Computed values

harmonic transition-state theory on rev-vdW-DF2 run on reaction Mo(CH2CHCH2)Cp(CO)2* → Mo(cyclo[CCHCHCHCH])(CH2CHCH2)(CO)2* + H* on Mo(110) precovered with 2.9 CH2CHCH2 per nm², lateral cell area: 1.75 nm² (remark: this method missed its lab check on clean surfaces' barriers; the layer rearranges into a higher form than its reference, and a lower one may exist; an adsorbed state may be short-lived; the search may have missed a lower arrangement of the layer; may be too fast, as any rise to the separated fragments isn't counted) finished: log10(kf/s⁻¹) at 200 °C = 2.6, log10(kf/s⁻¹) at 300 °C = 4.3, log10(kf/s⁻¹) at 400 °C = 5.4
harmonic transition-state theory on RPBE//rev-vdW-DF2 run on reaction cod* + O* → cyclo[CCH2CH2CHCHCH2CH2CH]* + OH* on Ru(0001), cod: 1,5-cyclooctadiene finished: log10 of the forward rate constant in s⁻¹ at 200 °C, per site at unit coverages = 0.7, log10 of the forward rate constant in s⁻¹ at 300 °C, per site at unit coverages = 2.9, log10 of the forward rate constant in s⁻¹ at 400 °C, per site at unit coverages = 4.5, log₁₀(k_−1/s⁻¹), reverse step, per site with θ = 1 for each reacting adsorbate, T = 300 °C = 5.2